Calculations on hexagonal La3Mg3PdIn2 (P-62m) with r2SCAN meta-GGA yield a Mg NQCC (absolute value) of 1.37 MHz, a highest Mg NQR frequency of 0.406 MHz, a Vzz(Pd) of -7.60 ×10²¹ V/m², an asymmetry parameter η of the Pd EFG tensor of 0.00, a Pd NQCC (absolute value) of 121 MHz and a highest Pd NQR frequency of 36.4 MHz.
Calculations on Ba2SnGe (Amm2) with r2SCAN meta-GGA yield a CIE L* of 70, a CIE 1976 a* coordinate of 2, a CIE 1976 b* coordinate of -5 and a CIE 1976 a,b chroma of 6.
Calculations on rhombohedral Mg2Fe3Sb (R-3m) with r2SCAN meta-GGA yield a DOS at EF of 0.71 per eV per atom.
With r2SCAN meta-GGA, we obtain for Rh2GeAs (Pmc21) a formation energy of -0.60 eV/atom.